Computed values

Task: estimate the DFT-PBEsol result for diffusion of Cl along the boundary of a Σ7 (321)[-111] symmetric tilt bicrystal of fcc Rh (remark: the same calculation in r2SCAN missed its lab check).
Answer: Em of the substitutional Cl–Rh vacancy pair along [-111] 1.61 eV, Em of the substitutional Cl–Rh vacancy pair along [1-45] 1.71 eV, energy barrier for Cl interstitial or interstitialcy migration along [-111] 1.27 eV and energy barrier for Cl interstitial or interstitialcy migration along [1-45] 1.27 eV